Computed values

Calculations on Mo3S4Se2 (Cm) (at 6 GPa) with r2SCAN+D3(BJ) yield a directionally averaged hole effective mass (harmonic mean) of 0.587 m_0.

With DFT-PBEsol, we obtain for TaNb3O8F4 (Pmm2) (remark: doubtful) a directionally averaged hole effective mass (harmonic mean) of 1.423 m_0.

With DFT-r2SCAN, we obtain for Al6S2OSe6 (Imm2) a directionally averaged hole effective mass (harmonic mean) of 1.983 m_0.

With r2SCAN+D3(BJ), we obtain for PNO2Cl6 (C2/m) (remark: doubtful) a directionally averaged hole effective mass (harmonic mean) of 2.330 m_0.

Calculations on Al3N2As (Cmc21) (+1.5% biaxial strain in the (001) plane) with DFT-PBEsol yield a directionally averaged hole effective mass (harmonic mean) of 0.962 m_0, a strain energy Es of 5.449 meV atom⁻¹ and a half-trace of the in-plane stress tensor (compression negative) of 4.283 GPa.

Calculations on phenacite-type Ge3N4 with DFT-HSE06 (remark: doubtful: two programs disagree under PBEsol) yield a directionally averaged hole effective mass (harmonic mean) of 6.241 m_0.

With DFT (LDA), we obtain for Na2LiAu3C6 (R32) a directionally averaged hole effective mass (harmonic mean) of 0.903 m_0.

With DFT-PBEsol, we obtain for α-SrAl2O4 ((100)-plane biaxial strain: -1.5%, cell clamped out of plane) (remark: doubtful) a directionally averaged hole effective mass (harmonic mean) of 7.088 m_0.

Calculations on LuScTa2O8 (P2) with DFT-PBEsol (remark: doubtful) yield a directionally averaged hole effective mass (harmonic mean) of 2.076 m_0.

With DFT-r2SCAN, we obtain for InGaTeS5 (P1) (remark: doubtful) a directionally averaged hole effective mass (harmonic mean) of 0.877 m_0.

With DFT-PBEsol, we obtain for Cu2InAlO4 (P2/m) (at 1.5 GPa) a directionally averaged hole effective mass (harmonic mean) of 1.125 m_0.

With r2SCAN+D3(BJ)-ATM, we obtain for C18H8N4O2 (C2/m) (+2% uniaxial strain along [100]) (remark: doubtful) a directionally averaged hole effective mass (harmonic mean) of 1.959 m_0.

With DFT-r2SCAN, we obtain for R-Nb2O5 (ε_biax = -1.5% in the (100) plane) a directionally averaged hole effective mass (harmonic mean) of 1.904 m_0.

Calculations on C4Br4S3 (P-1) ((010)-plane biaxial strain: +1.5%, cell clamped out of plane) with DFT (LDA) (remark: doubtful) yield a directionally averaged hole effective mass (harmonic mean) of 3.468 m_0.

With DFT-PBEsol, we obtain for Rb2NaFeBr6 (Fm-3m) (remark: not the ground state; doubtful) a directionally averaged hole effective mass (harmonic mean) of 1.309 m_0, an elastic constant C11 of 36.99 GPa and an elastic constant C12 of 11.15 GPa.

With DFT (LDA), we obtain for CS2 (P4_2/mnm) (remark: doubtful) a directionally averaged hole effective mass (harmonic mean) of 0.933 m_0.